Computed values

DD-r2SCANH run on Be1 Ge1 Na2 Se4 (No. 82), Si substituting for Ge (Si(Ge)), 1 in 4 finished: calculated maximum bandgap in the neighbourhood of the Fermi energy = 3.607 eV, calculated energy of the lowest unoccupied state relative to the highest occupied state = 3.607 eV
PBEsol+DMFT run on Fe2NiGa (F-43m), (110) surface, 4.0 Å film finished: highest long-lived on-site d-electron moment in the paramagnetic (PM) phase = 2.549 μB, largest instantaneous d-shell magnetic moment = 2.757 μB
r2SCAN meta-GGA run on Hf1 Rh6 Si4 (No. 187), neutral Si vacancy (V(Si)) (9-fold site), 33-atom cell finished: average outward displacement of the defect's nearest neighbors = -0.037 Å, maximum host-atom displacement = 0.109 Å
r2SCAN meta-GGA run on Al1 Cr1 Cu1 (No. 129), (110) facet, 8.3 Å film finished: work function = 4.92 eV
HISS run on Hf6 Sn2 Zn1 (No. 189), (10-10) facet, 6.6 Å film finished: calculated band gap = 0.00 eV
DFT (PBEsol) run on Ca3 Pd4 Sn2 (No. 12), (010) facet, 6.8 Å film (remark: doubtful) finished: density of states within about 0.2 eV of the Fermi energy = 0.654 states/eV per atom
PET-OMAD-S+D3(BJ) (machine-learned potential) run on K1 Rb1 Sb1 Sc1 Te4 (No. 10) finished: K0 = 35 GPa
DFT (PBEsol) run on F6 Fr1 Mn1 Rb1 (No. 216), (110) facet, 6.3 Å film finished: net magnetization = 0.33 μB/atom
SevenNet-0 (machine-learned potential) run on MnP-type PdSi (Pnma), Zn substituting for Pd, 1 in 16 (remark: doubtful: it relaxed to a cell whose proportions differ from the given one's by over 8%) finished: ΔE_sub = 1.48 eV
DFT (PBEsol) run on Au1 Ge2 Zr1 (No. 129), (100) facet, 13.6 Å film finished: work function = 4.55 eV
v2-sregTM run on Ir2 Sc3 Zn1 (No. 123), (101) facet, 12.1 Å film finished: work function = 3.88 eV
HSE06 hybrid DFT run on In1 Pd7 (No. 139) finished: density of states within about 0.2 eV of the Fermi energy = 0.800 states/eV per atom
HSE06 hybrid DFT run on Ti5Pd (P4/mmm), (110) surface, 6.1 Å film finished: work function = 3.96 eV
r2SCAN meta-GGA run on Br6 Cs1 Mn1 Sc1 (No. 149), (11-20) facet, 6.8 Å film finished: largest local spin magnetic moment μ_spin = 4.444 μB
MACE-MPA-0 (machine-learned potential) run on LaCuNiGe2 (P4/nmm) finished: V/N = 17.9 Å³ per atom
HSE06 hybrid DFT run on Br3 Cs1 K2 (No. 71), (010) facet, 13.7 Å film finished: surface energy = 0.08 J m-2
r2SCAN meta-GGA run on Heusler MnCo2Si (Fm-3m), Au substituting for Si, 12.5% Au finished: density of states within about 0.4 eV of the Fermi energy = 0.427 states/eV per atom, spin polarization near the Fermi level = 17.40 %, total magnetization of the cell = 41.22 μB, largest local spin magnetic moment μ_spin = 3.304 μB
r2SCAN+SOC run on Ge2 Sc5 Te2 (No. 64), As substituting for Ge (As(Ge)), 1 in 8 (remark: doubtful: it includes the strain energy of another functional's geometry) finished: ΔE_sub = -0.73 eV
HISS run on β1-Cu3Al (No. 225), Cd substituting for Al (Cd(Al)), 25% Cd (remark: doubtful: the k-mesh, or the interpolation on it, may be too coarse) finished: density of states within about 0.4 eV of the Fermi energy = 0.234 states/eV per atom
r2SCAN+SOC run on Cu2 I3 (No. 9), (010) facet, 6.1 Å film finished: density of states within about 0.2 eV of the Fermi energy = 1.102 states/eV per atom
HSE06 hybrid DFT run on In2PAs (Pmn21) finished: formation enthalpy = -0.34 eV atom⁻¹
r2SCAN meta-GGA run on HfLiAu3Hg (Cm) finished: formation enthalpy = -0.35 eV atom⁻¹
r2SCAN meta-GGA run on Co5Pd3 (P3m1), (11-20) surface, 3.9 Å film finished: surface energy = 2.04 J m-2
r2SCAN meta-GGA run on Cu1 Hg1 O2 (No. 12), (010) facet, 7.5 Å film finished: density of states within about 0.2 eV of the Fermi energy = 0.300 states/eV per atom, spin polarization near the Fermi level = -94.83 %, largest local spin magnetic moment μ_spin = 0.569 μB